Calculated properties

Q: What does r2SCAN + T-matrix and Boltzmann transport give for Rh on the Si site in 4H-silicon carbide in P6$_3$mc (4H polytype, hexagonal (h) Si site, charge +1, no free-carrier scattering, 1e20 defects/cm³, 300 K, relaxation-time approximation) (remark: this method missed its lab check on dopants that give free carriers; the defect's scattering is probably a little low)?
A: The cut-off frequency below which phonon modes account for 50% of the lattice heat conduction is 2.6 THz and the phonon MFP at 50% thermal conductivity accumulation is 1200 nm.